First-principles data

Calculations on tetrakis(dimethylamido)hafnium adsorbed on a full inhibitor layer of aniline (bound by aniline → C6H6N* + ½ H2; 3.9 per nm²) on bare copper(100) (1.01 nm² supercell) with rev-vdW-DF2//r2SCAN+rVV10 (remark: not checked against measurements) yield an E_ads of the molecule (negative = bound) of -0.68 eV. Calculations on the reaction Ru(tmm)(CO)3 → Ru(tmm)(CO)2* + CO* (Ru(tmm)(CO)3 = tricarbonyl(trimethylenemethane)ruthenium) at a full inhibitor layer of pinacolborane (bound by HBpin → HBpin*; 2.2 per nm²) on bare TiN(100) slab (1.78 nm² supercell) with rev-vdW-DF2//r2SCAN+rVV10 (remark: not checked against measurements) yield a ΔE_r for forming the adsorbed products from the non-interacting reactants of 0.68 eV. Calculations on bis(ethylcyclopentadienyl)ruthenium adsorbed on a full inhibitor layer of acetone (bound by acetone → C3H5O* + ½ H2; 4.4 per nm²), less one molecule per cell, on bare ruthenium(0001) (1.57 nm² supercell) with transition-state theory on optB88-vdW//r2SCAN+rVV10 (remark: not checked against measurements; with estimated vibrations) yield an Arrhenius activation energy of molecular desorption at 250 °C of 1.26 eV, a lg(k_des/s⁻¹), molecular desorption, T = 150 °C of 3.2, a lg(k_des/s⁻¹), molecular desorption, T = 250 °C of 6.1 and a lg(k_des/s⁻¹), molecular desorption, T = 350 °C of 8.0. With transition-state theory on rev-vdW-DF2//r2SCAN+rVV10, we obtain for the reaction Ru(tmm)(CO)3 → Ru(tmm)(CO)2* + CO (Ru(tmm)(CO)3 = tricarbonyl(trimethylenemethane)ruthenium) at a full inhibitor layer of butanethiol (bound by BuSH + NH2* → C4H9S* + NH3; 3.4 per nm²) on Si(100)-(2×1) with one Si–NH2 and one Si–H per dimer and all Si–NH2 sites along the same edge of the row (1.18 nm² supercell, gas pressure 10 Pa) (remark: not checked against measurements; a higher saddle may lie on the way; with estimated vibrations) a log10 of the first-order rate constant for reaction of the adsorbed species, in s⁻¹, at 250 °C of -9.4.